wurtzite AlN (space group P63mc), Ge on Al's site next to Mg on Al's site, charge +1, spin 1/2, about Cs symmetry, nucleus: Al with 4 N at 1.87 to 1.91 Å, 1.91 Å from the atom with the most spin, mean of 2 alike by PBEsol on HSE06 geometries => ²⁷Al quadrupolar coupling constant 4.65 MHz, spin-up minus spin-down electron count in the atom's Voronoi cell 0.000 electrons